Calculated properties

compound, space group, method, electron effective mass [m₀]
Mg₂SeTe, #187, GGA-PBE, 0.32